Computed values

Task: estimate the rev-vdW-DF2 result for Rh(C5H7O2)(CO)₂ adsorbed on Rh(211) with 4.5 preadsorbed Si per nm² (1.78 nm² cell, acac: acetylacetonate) (remark: this method missed its lab check on clean surfaces).
Answer: adsorption energy (negative if bound) -3.58 eV

Q: What does RPBE//rev-vdW-DF2 give for CH3 adsorbed on Si-terminated tetragonal MoSi2(112) precovered with 16.9 Si per nm² (1.24 nm² cell) (remark: the same calculation in rev-vdW-DF2 missed its lab check on clean surfaces; the surface itself rearranges; the layer rearranges into a lower form than its reference; the layer has a lower arrangement that the search missed)?
A: The adsorption energy (negative if bound) is -2.63 eV.

Q: What does r2SCAN+rVV10 give for MgCp2 adsorbed on Si(100)-(2×1), with one F on each dimer atom (coverage 0.85 per nm², intact) (remark: not checked against measurements)?
A: The adsorption energy (negative if bound) is -0.41 eV.

Q: What does r2SCAN+rVV10//rev-vdW-DF2 give for Sc(acac)3 adsorbed on Al/Sc-terminated Al3Sc(111) precovered with 4.9 CH3 per nm² (2.03 nm² cell, acac: acetylacetonate) (remark: the same calculation in rev-vdW-DF2 missed its lab check on clean surfaces)?
A: The adsorption energy (negative if bound) is -1.62 eV.

Task: estimate the r2SCAN+rVV10//rev-vdW-DF2 result for CH3 adsorbed on Al-terminated Al3Ta(110) precovered with 8.6 Cl per nm² (1.4 nm² cell) (remark: the same calculation in rev-vdW-DF2 missed its lab check on clean surfaces; the surface itself rearranges; the layer rearranges into a lower form than its reference; may include a further rebuilding of the surface).
Answer: adsorption energy (negative if bound) -1.08 eV and change in adsorption energy from the clean surface (positive if weaker) 0.85 eV

Q: What does ωB97M-V//r2SCAN+rVV10 give for Ta(NtBu)(NEt2)3 adsorbed on a free monolayer of WS2 (coverage 0.72 × 10¹⁴ cm⁻², molecular state) (remark: not checked against measurements)?
A: The adsorption energy (negative if bound) is -1.26 eV.

Q: What does optB88-vdW//rev-vdW-DF2 give for CH3 adsorbed on Al/Ni-terminated NiAl(110) precovered with 3.2 Al(CH3) per nm² (0.94 nm² cell) (remark: the same calculation in rev-vdW-DF2 missed its lab check on clean surfaces)?
A: The adsorption energy (negative if bound) is -1.66 eV and the change in adsorption energy from the clean surface (positive if weaker) is -0.07 eV.

Q: What does r2SCAN+rVV10 give for Ta(NtBu)(NEt2)3 adsorbed on Ge(100)-(2×1), with one OH and one H on each dimer, and every OH on the same side of the row (coverage 0.39 × 10¹⁴ cm⁻², molecular state) (remark: not checked against measurements; at best metastable, as a reacted form is lower in r2SCAN+rVV10)?
A: The adsorption energy (negative if bound) is -1.11 eV.